Q: What does r²SCAN+rVV10 give for Ni8Au (I4/mmm)?
A: The DOS within ~0.4 eV of EF is 1.175 states/eV per atom, the near-EF spin polarization is -75.05 % and the largest atomic spin magnetic moment is 0.808 μB.

Q: What does r²SCAN+SOC give for a neutral Ge-on-Sn antisite (next to 1 Ge and 3 Sn) in Sn3GeSi2 (Cm) (36-atom cell)?
A: The DOS within ~0.4 eV of EF is 0.054 states/eV per atom.

Q: What does DFT-PBEsol give for Hf3Zr3ZnBi2 (P31m)?
A: The DOS within ~0.4 eV of EF is 0.608 states/eV per atom.

Task: estimate the r²SCAN+rVV10 result for Ru10CuRh5Pt4 (P3m1) (two widely spaced dopants).
Answer: DOS within ~0.4 eV of EF 1.081 states/eV per atom

Task: estimate the MS-PBEl result for a selenium-for-arsenic substitution (Se_As) in B1 InAs (substituted fraction x = 1/16) (remark: doubtful).
Answer: DOS within ~0.4 eV of EF 0.521 states/eV per atom

Task: estimate the HISS result for a neutral nickel vacancy (V_Ni) in Mg2Ni3In (P63/mmc) (36-atom supercell).
Answer: DOS within ~0.4 eV of EF 0.375 states/eV per atom

Task: estimate the DFT-HSE06 result for a neutral lanthanum vacancy (V_La) in La2CoPdC (P4/mmm) (30-atom supercell).
Answer: DOS within ~0.4 eV of EF 0.416 states/eV per atom

Q: What does DFT-PBEsol give for a neutral aluminum antisite on the nickel site (Al_Ni) (next to 8 Al, 1 Ni and 5 Rh) in RhNiAl2 (P4/mmm) (24-atom supercell) (remark: doubtful: the average over energy may be far from the value at the Fermi level itself, and can even change the other way)?
A: The DOS within ~0.4 eV of EF is 0.468 states/eV per atom.